First-principles data

We ran DFT-PBEsol on the (100) surface of rock-salt GeTe (12.0-Å-thick slab) and found that its mean NN distance is 2.752 Å, its vertical distance between the film's topmost and bottommost nuclei is 8.997 Å and its shortest nearest-neighbor distance is 2.737 Å.

We ran DFT-PBEsol on the (010) surface of ordered In0.5Sc0.5N in Cm, monoclinic (5.3-Å-thick slab) and found that its mean NN distance is 2.047 Å, its vertical distance between the film's topmost and bottommost nuclei is 3.539 Å and its shortest nearest-neighbor distance is 1.962 Å.

We ran DFT-PBEsol on a (100)-cut slab of NbWSi4 (t_film ≈ 8 Å, surface ∥ parent {001}_tet, Ge replacing the outermost Si) and found that its mean NN distance is 2.609 Å, its height difference Δz between the highest and lowest atoms is 6.744 Å and its substituent–host NN distance in the slab is 2.641 Å.

We ran DFT (LDA) on the (010) surface of Os2P2NCl in Pc (11.2 Å film) and found that its mean NN distance is 2.048 Å, its vertical distance between the film's topmost and bottommost nuclei is 11.87 Å and its shortest nearest-neighbor distance is 1.694 Å.

When a sheet of MoSTe in Cm (1 layer) is calculated with rVV10, the mean NN distance is 2.534 Å, the height difference Δz between the highest and lowest atoms is 3.886 Å, the a-axis length is 3.402 Å and the b is 17.52 Å.

When the (100) surface of AgTe2Se in I4/mmm, tetragonal (11.7-Å-thick slab) is calculated with DFT-PBE, the mean NN distance is 2.840 Å, the vertical distance between the film's topmost and bottommost nuclei is 9.650 Å and the shortest nearest-neighbor distance is 2.768 Å.

We ran DFT-PBEsol on the (110) surface of rock-salt RbBr (4.8-Å-thick slab) and found that its mean NN distance is 3.254 Å, its vertical distance between the film's topmost and bottommost nuclei is 2.295 Å and its shortest nearest-neighbor distance is 3.254 Å.

We ran DFT-PBE on the (11-20) surface of In3Al2P3As2 in R3m, rhombohedral (8.3-Å-thick slab) and found that its mean NN distance is 2.477 Å, its vertical distance between the film's topmost and bottommost nuclei is 7.285 Å and its shortest nearest-neighbor distance is 2.339 Å.

When a (11-20)-cut slab of Al2CTe (roughly 7 angstroms thick, using the ordered phase's crystallographic axes, outermost tellurium atoms replaced by sulfur) is calculated with DFT-PBE, the mean NN distance is 2.047 Å, the height difference Δz between the highest and lowest atoms is 6.007 Å and the substituent–host NN distance in the slab is 2.208 Å.

When a sheet of orthorhombic GeS in Pnma (1 layer) is calculated with rev-vdW-DF2, the mean NN distance is 2.413 Å, the height difference Δz between the highest and lowest atoms is 2.587 Å, the a-axis length is 3.632 Å and the b is 4.415 Å.

We ran DFT-PBE on a free-standing 2D crystal of Pb2Sn2S3O and found that its mean NN distance is 2.436 Å, its height difference Δz between the highest and lowest atoms is 2.901 Å, its a-axis length is 6.574 Å, its b is 6.965 Å, its mean O–neighbor distance (4 nearest neighbors) is 2.677 Å and its mean S–neighbor distance (4 nearest neighbors) is 2.783 Å.

When the (11-20) surface of MgZrO3 in R3c, rhombohedral (10.7-Å-thick slab) is calculated with DFT-PBE, the mean NN distance is 2.017 Å, the vertical distance between the film's topmost and bottommost nuclei is 9.936 Å and the shortest nearest-neighbor distance is 1.892 Å.

When the (010) surface of TiPtSi in Pnma (9.4 Å film) is calculated with DFT-PBEsol, the mean NN distance is 2.448 Å, the vertical distance between the film's topmost and bottommost nuclei is 7.927 Å and the shortest nearest-neighbor distance is 2.332 Å.

When the (010) surface of Ta2O5 in Cmmm, orthorhombic (13.0-Å-thick slab) is calculated with DFT-PBEsol, the mean NN distance is 1.927 Å, the vertical distance between the film's topmost and bottommost nuclei is 10.99 Å and the shortest nearest-neighbor distance is 1.876 Å.

We ran DFT-PBEsol on the (11-20) surface of LaYO3 in P-3m1, trigonal (7.6-Å-thick slab) and found that its mean NN distance is 2.215 Å, its vertical distance between the film's topmost and bottommost nuclei is 6.046 Å and its shortest nearest-neighbor distance is 2.101 Å.

When the (11-20) surface of Ga2NAs in R3m (7.3 Å film) is calculated with DFT-PBE, the mean NN distance is 2.064 Å, the vertical distance between the film's topmost and bottommost nuclei is 6.685 Å and the shortest nearest-neighbor distance is 1.904 Å.